When rhombohedral HfZrZn$_{17}$ (space group R3m) is calculated with r2SCAN, the mean Bader basin volume (Hf) is 16.8 Å³, the mean Bader basin volume (Zr) is 16.6 Å³ and the mean Bader basin volume (Zn) is 14.4 Å³. When BaY2MnS5 (space group I4/mcm) is calculated with r2SCAN, the electron effective mass is 0.57 electron masses. When orthorhombic Eu$_{2}$ZnP$_{2}$ (space group Cmc2$_{1}$) is calculated with r2SCAN, the magnetic moment is 2.80 μB per atom. We ran r2SCAN on the Mössbauer signal from 119Sn nuclei in monoclinic La$_{6}$Ru$_{2}$Sn (space group C2/m) and found that its isomer shift against CaSnO3 or SnO2 (Sn) is 1.94 mm/s, its quadrupole splitting (Sn) is 0.40 mm/s, its field gradient Vzz (Sn) is -4.63 ×10²¹ V/m² and its field gradient's asymmetry (Sn) is 0.49. When NiAu6Zn2 (space group C2/m) is calculated with r2SCAN, the field gradient Vzz (Ni) is -1.63 ×10²¹ V/m², the field gradient's asymmetry (Ni) is 0.63, the quadrupole coupling size (Ni) is 6.37 MHz, the highest NQR line (Ni) is 3.39 MHz, the field gradient Vzz (Zn) is -0.44 ×10²¹ V/m² and the field gradient's asymmetry (Zn) is 0.68. When DyAsO4 (space group I41/amd) is calculated with r2SCAN, the mean Bader charge (Dy) is 2.31 e, the mean Bader charge (As) is 2.85 e and the mean Bader charge (O) is -1.29 e. We ran r2SCAN+rVV10 on trigonal PbAm$_{3}$I$_{8}$ (space group P3m1) and found that its electron density of states mass is 0.57 m_e, its effective density of conduction states at 300 K is 1.1e+19 per cm³, its distance to the next conduction band of its spin is 0.75 eV, its distance to the conduction bottom of the other spin is 0.00 eV, its hole mass is 3.3 m_e and its hole density of states mass is 3.3 m_e. When rhombohedral Y$_{4}$C$_{2}$Se (space group R$\bar{3}$m) is calculated with r2SCAN+rVV10, the electrons per atom (filled shells, Y 4d) is 1.8, the electrons per atom (filled shells, C 2p) is 3.4, the band centre from the Fermi level (filled shells, C 2p) is -1.93 eV, the electrons per atom (filled shells, Se 4p) is 4.6 and the band centre from the Fermi level (filled shells, Se 4p) is -4.08 eV. We ran r2SCAN on monoclinic EuCl$_{2}$F (space group C2/c) and found that its magnetisation is 0.80 T. When hexagonal CaRh$_{6}$Ge$_{3}$Sb (space group P$\bar{6}$m2) is calculated with r2SCAN, the width of hyperbolic range is 0.00 eV and the mean interband ε2 from 800 to 2500 nm is 32. When monoclinic C$_{3}$H$_{4}$N$_{2}$OS (space group P2$_{1}$/c) is calculated with HSE06, the calculated least direct gap is 4.95 eV and the calculated band gap with spin-orbit coupling is 4.85 eV. We ran r2SCAN on tetragonal Pd$_{8}$Si (space group I4/mmm) (remark: elastically unstable) and found that its elastic constant (C11) is 272 GPa, its elastic constant (C12) is 124 GPa, its elastic constant (C13) is 180 GPa, its elastic constant (C33) is 205 GPa, its elastic constant (C44) is 63.2 GPa and its elastic constant (C66) is -5.2 GPa.